monoclinic HfO2 (P21/c), interstitial Mo, charge +1, spin 1/2, about C1 symmetry, nucleus: Hf with 7 O at 2.10 to 2.26 Å, 2.85 Å from the atom with the most spin by HSE (remark: hardly checked against measurements for such a metal; the isotropic part lacks core polarization) => principal component of A(¹⁷⁷Hf) with the smallest absolute value -4.19 MHz, hafnium-177 hyperfine interaction tensor eigenvalue with the middle absolute value -4.71 MHz, ¹⁷⁷Hf principal hyperfine coupling constant (largest in magnitude) -5.19 MHz